At the r2SCAN level, Mn2Fe2PdPt (P2/m) (on the lattice of Mn2Fe2PdNi) shows a net magnetization of 2.30 μ_B/atom.
At the PBEsol level, TaNbCo₁₀ (C2/m, no. 12) shows a net magnetization of 0.78 μ_B/atom.
At the HSE06+D3 level, AlCrO₂Cl₂ (Pmm2, no. 25) shows a net magnetization of 0.50 μ_B/atom.
At the r2SCAN level, Mn₂RhB₂ (Cmmm, no. 65) shows a net magnetization of 1.33 μ_B/atom.
According to LDA (VWN), L12 MnPt₃ (-1% biaxial strain parallel to (111)) has a net magnetization of 1.04 μ_B/atom. Experiment gives unstrained MnPt3 (Cu3Au type, Pm-3m) a saturation moment per atom of 1.03 μB (77 K).
According to PBEsol+SOC, CePdSb (P63/mmc) has a net magnetization of 0.32 μ_B/atom. In experiments on CePdSb (hexagonal), the saturation moment per atom is 0.4 μB (4.2 K, magnetization isotherm).
At the r2SCAN level, BaCuCrAs2 (I-4m2) shows a net magnetization of 0.60 μ_B/atom.
At the PBEsol level, Ni₃Co (Pm-3m, no. 221) (constrained to the Ni₃Sn lattice) shows a net magnetization of 1.00 μ_B/atom. When unstrained Co0.25Ni0.75 (alloy, Fm-3m) is measured, the saturation moment per atom is 0.89 μB.
At the r2SCAN level, Sr₂MnSeO₆ (I4/m, no. 87) (remark: not the ground state) shows a net magnetization of 0.30 μ_B/atom.
At the optB88-vdW level, Co₄Ti₃Ni (Im-3m, no. 229) shows a net magnetization of 0.02 μ_B/atom.
At the SCAN level, FeCoNi₂ (P4/mmm, no. 123) (under biaxial strain of +2% in the (001) plane, other dimensions fixed) shows a net magnetization of 1.50 μ_B/atom.
According to WC, CrIrAu₂ (P4/mmm, no. 123) has a net magnetization of 0.81 μ_B/atom.